## Cs2Na2ZrSe4 [C222]
PBEsol results
remark: without LO-TO splitting
highest optical phonon frequency at Γ: 288 cm^-1

## Sn3ZrS4Se4 [P2/m]
PET-MAD-S 1.6+D3(BJ) (machine-learned potential) results
remark: without LO-TO splitting
highest optical phonon frequency at Γ: 326 cm^-1

## Nb4W2RhCu [R-3m]
PBEsol results
remark: without LO-TO splitting
highest optical phonon frequency at Γ: 208 cm^-1

## Rb2NaBi [P63/mmc]
PBEsol results
remark: without LO-TO splitting
highest optical phonon frequency at Γ: 133 cm^-1